Simulation summary

Cu_Ni substitution at the CSL Σ5 (310)[001] symmetric tilt boundary in CaF2-structured NiSi2, area per solute atom of 0.92 nm² / RPBE (remark: not checked against measurements) / lowest segregation energy, referenced to a substitutional site in bulk NiSi2 (negative values favour segregation): -1.20 eV
Sb substituting for Si at the coincidence interface of Si-terminated NiSi2(111) with O-terminated α-quartz SiO2(0001), substituting on the most open Si site, one solute atom per 0.88 nm², matched at 7:4 surface cells, rotated by 19.1°, SiO2 strained by 2.4% and 2.4% / r²SCAN (remark: not checked against measurements; an idealized interface, with no sites tried inside the SiO2; the partner has distorted) / energy of the segregated solute minus that of the solute on a substitutional site in bulk NiSi2: -2.51 eV